- MgCd$_{2}$Zn$_{3}$Se$_{6}$ (space group Cm): DFT (r2SCAN) unit-cell parameter a 15.44 Å, lattice parameter b 4.130 Å, lattice parameter c 9.860 Å